DFT results

According to rev-vdW-DF2 + harmonic transition-state theory, O diffusion toward the bulk at the tetragonal MoSi₂(112) surface with Si termination (O areal density 1.2 nm⁻², from the energetically preferred site in the top 2.15 Å to that 2.15–4.3 Å below the surface) (remark: not checked against measurements) has a log10 of the rate constant in s⁻¹ (200 °C) of 0.2, a log10 of the rate constant in s⁻¹ (300 °C) of 2.4 and a log10 of the rate constant in s⁻¹ (400 °C) of 4.0.

According to CCSD(T)//ωB97X-D3(BJ), the gas-phase dissociation CF2=CFCH=CH2 → CF2CFCHCH + H (parent molecule: 1,1,2-trifluoro-1,3-butadiene) (remark: not checked against measurements) has a bond dissociation energy at 0 K of 4.82 eV.

According to ωB97M-V/SMD//B3LYP-D4, the first intermediate in the aqueous cleavage of the Si-N bond of Si(NH2)F2-NH2 (a cluster model of silicon nitride) by HF with H3O⁺ (3 further explicit waters, etchant at 1 mol/L, its parts already together, associative path; at this point: adduct) has a Si-N Wiberg bond order (bond to the leaving group) of 0.74, an intrinsic atomic orbital charge on the central Si of 1.99 e and an intrinsic atomic orbital charge on the leaving N of -1.00 e.

According to scalar-relativistic r²SCAN, an isolated pair of neutral La and Ir atoms (lowest electronic state found, positive if the Ir end is positive) has a dipole moment (0.9 Å apart) of 2.06 D, a dipole moment (1 Å apart) of -1.53 D, a dipole moment (1.1 Å apart) of -3.78 D, a dipole moment (1.2 Å apart) of -4.90 D, a dipole moment (1.3 Å apart) of -5.44 D and a dipole moment (1.4 Å apart) of -5.66 D.

According to HSE06 on r²SCAN+rVV10 geometries, layered hexagonal (held flat) ZnO with Cd on 4.17% of the cation sites (stress-free, one quasi-random Zn46Cd2O48 cell) (remark: not checked against measurements) has a highest filled level relative to the wurtzite phase's (aligned at the anions) of -0.13 eV and a lowest empty level relative to the wurtzite phase's (aligned at the anions) of 0.04 eV.

At the LAK on r²SCAN geometries level, an In atom (bonded to 6 O; 2.66 Å from the defect) at interstitial H (charge +1; as a hydroxyl; nearest metals Zn at 2.2 Å, Zn at 2.5 Å, In at 2.6 Å, In at 2.7 Å and Ga at 2.9 Å) in amorphous In-Ga-Zn oxide (In:Ga:Zn = 5:1:6) (remark: such values missed their lab check, which had only other elements; a learned potential made the glass) shows a quadrupole coupling C_Q of ¹¹⁵In of 144 MHz.

According to scalar-relativistic LDA, an isolated pair of neutral Cl and Rb atoms (lowest electronic state found, head-on collision, by centre-of-mass energy) (remark: not checked against measurements) has a distance of closest approach (at 1 eV) of 1.899 Å, a distance of closest approach (at 3 eV) of 1.820 Å, a distance of closest approach (at 10 eV) of 1.636 Å, a distance of closest approach (at 30 eV) of 1.364 Å, a distance of closest approach (at 100 eV) of 1.056 Å and a distance of closest approach (at 300 eV) of 0.785 Å.

At the HSE06 level, N on O's site in wurtzite ZnO [P63mc] shows a distance from the N atom to its nearest neighbour, Zn (charge +1) of 2.01 Å, a displacement of the N atom from the lattice site (charge +1) of 0.04 Å, a distance from the N atom to its nearest neighbour, Zn (charge 0) of 1.96 Å, a displacement of the N atom from the lattice site (charge 0) of 0.03 Å, a distance from the N atom to its nearest neighbour, Zn (charge -1) of 1.91 Å and a displacement of the N atom from the lattice site (charge -1) of 0.00 Å.

According to scalar-relativistic r²SCAN, the isolated neutral Ne–Rb diatomic system (stationary Rb atom bombarded by Ne at the stated lab energy, classical treatment, repulsive wall only, lowest state found) (remark: not checked against measurements) has a nuclear stopping cross section (at 124 eV) of 119 eV Å², a nuclear stopping cross section (at 371 eV) of 203 eV Å², a nuclear stopping cross section (at 1236 eV) of 332 eV Å² and a nuclear stopping cross section (at 3708 eV) of 447 eV Å².

According to optB88-vdW//r²SCAN+rVV10, Mo(CO)6 adsorbed on a full inhibitor layer of isopropanol (bound by iPrOH → C3H7O* + ½ H2; 3.9 per nm²), less one molecule per cell, on bare Mo(110) surface (slab cell with a surface area of 1.54 nm²) (remark: not checked against measurements) has a molecular adsorption energy (negative if bound) of -0.63 eV.

At the rev-vdW-DF2//PBE0-D3(BJ) level, the gas-phase reaction Al(CH2CHCH2)(CH3)2 → Al(CH3) + CH3CH2CHCH2 (remark: not checked against measurements) shows a reaction enthalpy at 298 K of 154.3 kJ/mol.

According to transition-state theory on ωB97M-V//r²SCAN+rVV10 (no better than guessing on published processes), the initial uptake of HfCl4 after the inhibitor acetic acid (100 Pa; a layer with a one-molecule gap in each cell wherever it stays) on Mo native oxide (a-MoO₃ model, OH density 4.1 nm⁻²) versus a-SiO₂ (OH density 4.1 nm⁻²) (p_precursor = 10 Pa) (remark: r2SCAN+rVV10 missed its lab check on sticking probabilities; first steps on ideal surfaces, not a film's selectivity; one patch of a glass that a learned potential made; the slab has a lower form; this approach missed its lab check on selectivity; uptake on SiO2 may be too low; uptake on oxidised Mo is rough) has a log10 of the uptake rate on oxidised Mo over that on SiO2 (150 °C) of 0.0 and a log10 of the uptake rate on oxidised Mo over that on SiO2 (250 °C) of 0.1.